Simulation summary

kesterite Ag2CdSnS4 by DD-r²SCANH with spin-orbit coupling -> bandgap difference (lowest direct − fundamental, DD-r2SCANH) 0.00 eV
monoclinic mercury molybdenum oxide (HgMoO4) in C2/c by DD-r²SCANH with spin-orbit coupling -> bandgap difference (lowest direct − fundamental, DD-r2SCANH) 0.27 eV
LiGeB6 in Cmce by DD-r²SCANH with spin-orbit coupling -> bandgap difference (lowest direct − fundamental, DD-r2SCANH) 0.52 eV
rhombohedral lithium silver bismuth selenide (Li3AgBi4Se8) in R-3m by DD-r²SCANH with spin-orbit coupling -> bandgap difference (lowest direct − fundamental, DD-r2SCANH) 0.45 eV
monoclinic sodium hafnium oxide (Na2HfO3) in C2/m by DD-r²SCANH with spin-orbit coupling -> bandgap difference (lowest direct − fundamental, DD-r2SCANH) 0.00 eV
monoclinic SbAsSeS2 in P2_1/c by DD-r²SCANH with spin-orbit coupling -> bandgap difference (lowest direct − fundamental, DD-r2SCANH) 0.25 eV
monoclinic rubidium thulium sulfide (RbTm5S8) in C2/m by DD-r²SCANH (remark: 4f levels left out) -> bandgap difference (lowest direct − fundamental, DD-r2SCANH) 0.13 eV
CoAsS in P213 by DD-r²SCANH with spin-orbit coupling -> bandgap difference (lowest direct − fundamental, DD-r2SCANH) 0.33 eV
cubic LaAgAlTaO6 in F-43m by DD-r²SCANH with spin-orbit coupling -> bandgap difference (lowest direct − fundamental, DD-r2SCANH) 0.45 eV
trigonal InSiAsO6 in P312 by DD-r²SCANH with spin-orbit coupling -> bandgap difference (lowest direct − fundamental, DD-r2SCANH) 0.22 eV
monoclinic ZnAl2SiN4 in Cm by DD-r²SCANH with spin-orbit coupling -> bandgap difference (lowest direct − fundamental, DD-r2SCANH) 0.16 eV
hexagonal Rb2Y3BO4N2 in P6_3/mmc by DD-r²SCANH with spin-orbit coupling -> bandgap difference (lowest direct − fundamental, DD-r2SCANH) 0.09 eV
orthorhombic LaP3O9 in C222_1 by DD-r²SCANH with spin-orbit coupling -> bandgap difference (lowest direct − fundamental, DD-r2SCANH) 0.00 eV
Sr5Ca2Mg4O5N4 in R3m by DD-r²SCANH with spin-orbit coupling -> bandgap difference (lowest direct − fundamental, DD-r2SCANH) 0.40 eV
orthorhombic HgZn2GaAsSe3 in Pmm2 by DD-r²SCANH with spin-orbit coupling -> bandgap difference (lowest direct − fundamental, DD-r2SCANH) 0.00 eV
LiHg2GaS4 in Pmn21 by DD-r²SCANH with spin-orbit coupling -> bandgap difference (lowest direct − fundamental, DD-r2SCANH) 0.00 eV
wurtzite-derived Zn3MoN4 by DD-r²SCANH with spin-orbit coupling -> bandgap difference (lowest direct − fundamental, DD-r2SCANH) 0.29 eV
tetragonal silver copper tantalum telluride (AgCu2TaTe4) in P-42m by DD-r²SCANH with spin-orbit coupling -> bandgap difference (lowest direct − fundamental, DD-r2SCANH) 0.62 eV
orthorhombic Li2Si2O5 in Pbcn by DD-r²SCANH -> bandgap difference (lowest direct − fundamental, DD-r2SCANH) 0.14 eV
triclinic OsSi4P4 in P1 by DD-r²SCANH with spin-orbit coupling -> bandgap difference (lowest direct − fundamental, DD-r2SCANH) 0.55 eV
triclinic copper indium molybdenum oxide (CuInMo2O8) in P-1 by DD-r²SCANH with spin-orbit coupling -> bandgap difference (lowest direct − fundamental, DD-r2SCANH) 0.15 eV
monoclinic PbBi4Si5O18 in Pm by DD-r²SCANH with spin-orbit coupling -> bandgap difference (lowest direct − fundamental, DD-r2SCANH) 0.12 eV
triclinic indium chromium niobium oxide (InCrNbO7) in P-1 by DD-r²SCANH with spin-orbit coupling -> bandgap difference (lowest direct − fundamental, DD-r2SCANH) 0.05 eV
monoclinic zirconium sulfide (ZrS3) in P2_1/m by DD-r²SCANH with spin-orbit coupling -> bandgap difference (lowest direct − fundamental, DD-r2SCANH) 0.09 eV